DFT results

According to r2SCAN+U, the (10-1) surface of NaCaMn2(HPO4)2(PO4) (C2/c) (ending in O (out of MnPO2) over O, MnPO (out of MnPO2) and O, from the bulk band edges) has an ionization potential of 6.30 eV. According to r2SCAN+rVV10, CeCu2Cl6 (R3) has a formation enthalpy of -1.56 eV/atom. At the PBE0 level, interstitial H next to interstitial O in alpha-Al2O3 (R-3c) shows an ε(+/2+) − Ev of 1.08 eV and an ε(-/+) − Ev of 3.91 eV. According to r2SCAN+U, the (010) face of monoclinic FeNbO4 (iron orthoniobate) (C2/m) (FeNbO4 termination above FeNbO4, from the bulk band edges) has an ionization potential of 7.06 eV. At the r2SCAN level, the (10-11) face of hexagonal TiTe (titanium(II) telluride) (P63/mmc) (a half layer of Ti termination above Te) shows an average surface stress (fxx + fyy)/2 (positive in tension) of 0.2 N/m. At the r2SCAN level, the neutral Ti vacancy in cubic Zn2Ti3O8 (P4332) (Ti-rich) shows an unrelaxed defect formation energy of 16.70 eV and a ΔM_tot of 2 Bohr magnetons. At the r2SCAN level, the (001) surface of InGa7N8 (Cm) (ending in Ga2N2 over N, from the bulk band edges) shows an ionization potential of 5.67 eV. According to r2SCAN with HSE06 band edges, the O vacancy in monoclinic SrMgB2O5 (P21/c) (at (0.15, 0.62, 0.87) on a 4e lattice site) has a zero-phonon line energy E_ZPL for capture of an electron by the defect with charge +1 of 3.40 eV, a relaxation energy for electron capture in charge state +1 of 1.56 eV, a ⟨ħω⟩ (e⁻ capture, initial q = +1) of 88 meV, a lower bound on the Huang–Rhys factor S for electron capture in charge state +1 of 17.8, a classical barrier for nonradiative electron capture in the +1 charge state of 0.54 eV and a peak emission energy Eem for electron capture at charge +1 (if radiative) of 1.84 eV.